Calculated properties

gaseous Sn(OEt)4, name: tetraethoxotin by binary-encounter-Bethe (BEB) theory on G0W0 levels//ωB97X-D3(BJ) (remark: this method missed its lab check) → peak total electron-impact ionization cross section 34.2 Å²
gaseous nBu, name: butyl radical by binary-encounter-Bethe (BEB) theory on G0W0 levels//ωB97X-D3(BJ) (remark: this method missed its lab check) → peak total electron-impact ionization cross section 11.9 Å²
gaseous PF5, name: phosphorus pentafluoride by binary-encounter-Bethe (BEB) theory on Hartree-Fock orbitals with an ωB97M-V threshold (remark: this method missed its lab check; its ionization threshold is unsure) → peak total electron-impact ionization cross section 6.78 Å²
gaseous C5Me5, name: pentamethylcyclopentadienyl radical by binary-encounter-Bethe (BEB) theory on G0W0 levels//ωB97X-D3(BJ) (remark: this method missed its lab check) → peak total electron-impact ionization cross section 27.4 Å²
gaseous ZrI2, name: zirconium diiodide by binary-encounter-Bethe (BEB) theory on G0W0 levels//ωB97X-D3(BJ) (remark: not checked against measurements) → peak total electron-impact ionization cross section 17.1 Å², electron energy at the peak of the ionization cross section 52 eV
gaseous MoCl2(CO)3, name: tricarbonyldichloromolybdenum by binary-encounter-Bethe (BEB) theory on G0W0 levels//ωB97X-D3(BJ) (remark: not checked against measurements; a ground state's spin is unsure) → peak total electron-impact ionization cross section 20.8 Å², electron energy at the peak of the ionization cross section 79 eV
gaseous GeF4(NHMe2), name: (dimethylamine)tetrafluorogermanium by binary-encounter-Bethe (BEB) theory on G0W0 levels//ωB97X-D3(BJ) (remark: this method missed its lab check) → peak total electron-impact ionization cross section 15.0 Å²
gaseous GeMe3, name: trimethylgermanium by binary-encounter-Bethe (BEB) theory on Hartree-Fock orbitals with an ωB97M-V threshold (remark: this method missed its lab check) → peak total electron-impact ionization cross section 12.7 Å²
gaseous AlH3(CO), name: carbonyltrihydridoaluminium by binary-encounter-Bethe (BEB) theory on Hartree-Fock orbitals with an ωB97M-V threshold (remark: this method missed its lab check) → peak total electron-impact ionization cross section 7.02 Å²
gaseous PS, name: phosphorus monosulfide by binary-encounter-Bethe (BEB) theory on G0W0 levels//ωB97X-D3(BJ) (remark: this method missed its lab check) → peak total electron-impact ionization cross section 7.70 Å²
gaseous TiCl(OMe), name: chloro(methoxo)titanium by binary-encounter-Bethe (BEB) theory on G0W0 levels//ωB97X-D3(BJ) (remark: not checked against measurements) → peak total electron-impact ionization cross section 12.5 Å², electron energy at the peak of the ionization cross section 76 eV
gaseous SiCl3(dmp), name: trichloro(3-dimethylaminopropyl)silane by binary-encounter-Bethe (BEB) theory on G0W0 levels//ωB97X-D3(BJ) (remark: this method missed its lab check) → peak total electron-impact ionization cross section 30.0 Å²
gaseous SnEt, name: ethyltin by binary-encounter-Bethe (BEB) theory on G0W0 levels//ωB97X-D3(BJ) (remark: this method missed its lab check) → peak total electron-impact ionization cross section 11.5 Å²
gaseous PdH, name: palladium monohydride by binary-encounter-Bethe (BEB) theory on G0W0 levels//ωB97X-D3(BJ) (remark: not checked against measurements) → peak total electron-impact ionization cross section 7.64 Å², electron energy at the peak of the ionization cross section 74 eV
gaseous MoCl3I, name: trichloroiodomolybdenum by binary-encounter-Bethe (BEB) theory on G0W0 levels//ωB97X-D3(BJ) (remark: not checked against measurements) → peak total electron-impact ionization cross section 20.4 Å², electron energy at the peak of the ionization cross section 65 eV
gaseous GaMe2(NMe3), name: dimethyl(trimethylamine)gallium by binary-encounter-Bethe (BEB) theory on G0W0 levels//ωB97X-D3(BJ) (remark: this method missed its lab check) → peak total electron-impact ionization cross section 21.8 Å²
gaseous Ga(SH)3, name: tris(sulfanyl)gallium by binary-encounter-Bethe (BEB) theory on Hartree-Fock orbitals with an ωB97M-V threshold (remark: this method missed its lab check) → peak total electron-impact ionization cross section 14.3 Å²
gaseous PtHMe(cod), name: (1,5-cyclooctadiene)hydrido(methyl)platinum by binary-encounter-Bethe (BEB) theory on G0W0 levels//ωB97X-D3(BJ) (remark: not checked against measurements) → peak total electron-impact ionization cross section 33.4 Å², electron energy at the peak of the ionization cross section 70 eV
gaseous HfCl3(SMe), name: trichloro(methanethiolato)hafnium by binary-encounter-Bethe (BEB) theory on G0W0 levels//ωB97X-D3(BJ) (remark: not checked against measurements) → peak total electron-impact ionization cross section 21.0 Å², electron energy at the peak of the ionization cross section 68 eV
gaseous Bi(NMe2)3, name: tris(dimethylamido)bismuth by binary-encounter-Bethe (BEB) theory on G0W0 levels//ωB97X-D3(BJ) (remark: this method missed its lab check) → peak total electron-impact ionization cross section 31.9 Å²
gaseous GeCl2(OEt), name: dichloro(ethoxo)germanium by binary-encounter-Bethe (BEB) theory on G0W0 levels//ωB97X-D3(BJ) (remark: this method missed its lab check) → peak total electron-impact ionization cross section 17.4 Å²
gaseous Zr(NMe2), name: (dimethylamido)zirconium by binary-encounter-Bethe (BEB) theory on G0W0 levels//ωB97X-D3(BJ) (remark: not checked against measurements; a ground state's spin is unsure) → peak total electron-impact ionization cross section 16.0 Å², electron energy at the peak of the ionization cross section 58 eV
gaseous GaCl2(iPr-amd), name: dichloro(N,N'-diisopropylacetamidinato)gallium by binary-encounter-Bethe (BEB) theory on Hartree-Fock orbitals with an ωB97M-V threshold (remark: this method missed its lab check) → peak total electron-impact ionization cross section 31.6 Å²
gaseous Ni(CO)2, name: dicarbonylnickel by binary-encounter-Bethe (BEB) theory on G0W0 levels//ωB97X-D3(BJ) (remark: not checked against measurements) → peak total electron-impact ionization cross section 10.8 Å², electron energy at the peak of the ionization cross section 104 eV
gaseous SbH2F, name: fluorodihydridoantimony by binary-encounter-Bethe (BEB) theory on Hartree-Fock orbitals with an ωB97M-V threshold (remark: this method missed its lab check) → peak total electron-impact ionization cross section 5.73 Å²